Computed values

monoclinic Ag₈CaSr₃ (C2, no. 5), pressure: 1 GPa by r²SCAN => electronic density of states near the Fermi level (within about 0.4 eV) 0.371 states/eV per atom
tetragonal CdAg₄Sc₅ (P4/mmm, no. 123) by r²SCAN => bulk modulus 85 GPa
monoclinic Cu₄Ge₂Se₃S₃ (Pm, no. 6) by HSE (remark: doubtful: it includes the strain energy of another functional's geometry) => energy per atom referenced to the Pmm2-ordered phase with 56% unlike pairs 250.1 meV/atom
tetragonal Ni₂PdPtFe₆ (P4mm, no. 99) by HSE => formation energy -0.3 eV/atom
VTa2Se4 (C2/m) by BEEF-vdW => electronic density of states near the Fermi level (within about 0.2 eV) 0.447 states/eV per atom, spin polarization around the Fermi energy 32.43 %, max. atomic spin moment ms 2.029 Bohr magnetons
orthorhombic Cu₃BrI₂ (Imm2, no. 44) by MS-PBEl => electron band mass 0.17 m_e
Ru2Mn (P-3m1), on the lattice of Fe2Mn by GGA-PBEsol => orbital magnetic moment of the most magnetic element 0.018 Bohr magnetons
hexagonal KCs₅Sb₂ (P6̄m2, no. 187) by BEEF-vdW => mean atomic volume 58 Å3/atom